| Crystal | Space group | Case | Theory | Result |
|---|---|---|---|---|
| hexagonal As1 Au1 Sr1 | P6₃/mmc | neutral As monovacancy, 24-atom simulation cell | N12-SX | calculated HOMO-LUMO energy gap ΔEHL 0.000 eV; total magnetic moment per cell 0.999 μ_B; highest spin magnetic moment among all atomic sites 0.019 μ_B |
| orthorhombic As1 Ga2 In2 Sb3 | Amm2 | neutral In antisite on the As site, 32-atom simulation cell | r2SCAN | calculated HOMO-LUMO energy gap ΔEHL 0.000 eV |